Crystal  Symmetry  Case  Functional  Remark  Result
Ba3In2O6  I4/mmm  Tb on In's site, in the growth that favours it most  r²SCAN with HSE06 band edges  -  E$_f$(q = 0, E$_F$ = E$_{VBM}$) 0.12 eV
m-zirconium(IV) oxide  -  Cd$_\text{Zr}$  r²SCAN with HSE06 band edges  further charges may be stable  ε(2-/0) − E$_v$ 1.18 eV; E$_c$ − ε(2-/0) 4.03 eV
Fe$_{0.68}$B$_{0.32}$ metallic glass  -  -  r²SCAN  a learned potential made the glass  E-modulus 198.418 GPa
BaAl2Si2  Cmcm  electrons  r²SCAN + SOC  The undoped crystal's own electrons and holes change the coefficient by 10 μV/K or more up to 10²¹ per cm³ at 300 K, up to 10²¹ at 600 K and up to 10²¹ at 900 K, and the second set's often at heavier doping and lower temperature too. Those values hang on the overlap, and on giving electrons and holes the same relaxation time. r2SCAN can close a real gap  900 K Seebeck coefficient when doped to 1e+18 carriers per cubic centimeter -4 μV K⁻¹; 900 K Seebeck coefficient when doped to 1e+19 carriers per cubic centimeter -4 μV K⁻¹
CuAu2F8  P21/c  neutral Au vacancy, Au-rich  r²SCAN  -  ΔE$_f$ without atomic relaxation 6.53 eV
Ca2MnNi4As3  P-4m2  -  r²SCAN + SOC  -  magnetic anisotropy energy density 0.055 MJ/m³; magnetocrystalline anisotropy (MCA) 0.055 meV per magnetic atom
Gd$_3$IrGa$_2$AlGe$_2$  Amm2, orthorhombic  -  r²SCAN  -  zz component of the Ir electric-field-gradient tensor in its principal axis system -7.72 ×10²¹ V/m²; η$_Q$(Ir) 0.00; absolute value of eQV_zz/h at the iridium nucleus 152 MHz; highest-frequency Ir NQR line 76.1 MHz
carborundum  P3m1, trigonal  free holes  HSE06 + SOC  -  600 K Seebeck coefficient when doped to 1e+21 carriers per cubic centimeter 119 μV K⁻¹
YPtAu$_2$  Cmcm, orthorhombic  -  r²SCAN  -  absolute value of eQV_zz/h at the gold nucleus 134 MHz; highest-frequency Au NQR line 72.0 MHz
YMnAu4  P4/mmm  -  r²SCAN + SOC  -  orbital moment of Mn for c-axis magnetisation 0.007 μ_B; orbital magnetic moment of yttrium with spins along the a axis 0.017 μ_B; orbital magnetic moment of manganese with spins along the a axis -0.005 μ_B
NbFe2B2  I4/mmm  -  r²SCAN + SOC  -  orbital magnetic moment of niobium with spins along the a axis -0.006 μ_B; orbital magnetic moment of iron with spins along the a axis 0.045 μ_B
clinopyroxene CaZnGe$_2$O$_6$  -  free holes  HSE06 + SOC  -  600 K Seebeck coefficient when doped to 1e+18 carriers per cubic centimeter 781 μV K⁻¹; 600 K Seebeck coefficient when doped to 1e+19 carriers per cubic centimeter 582 μV K⁻¹; 600 K Seebeck coefficient when doped to 1e+20 carriers per cubic centimeter 385 μV K⁻¹; 600 K Seebeck coefficient when doped to 1e+21 carriers per cubic centimeter 193 μV K⁻¹